We ran RPBE on the (110) surface of SnSiO4 (C2221) (5.1 Å film) and found that its electron affinity (EA) is 5.21 eV.